Simulation summary

At the DFT-r2SCAN level, KYHg₂F₈ (space group Pmmm, #47) shows an average Bader volume of K of 16.7 Å3, an average Bader volume of Y of 12.1 Å3, an average Bader volume of Hg of 18.0 Å3 and an average Bader volume of F of 13.9 Å3.

According to DFT-r2SCAN, SrSc₂Pt₂ (space group I4/mmm, #139) has an imaginary part of the interband dielectric function at 3 eV of 6.9 and an imaginary part of the interband dielectric function at 5 eV of 8.3.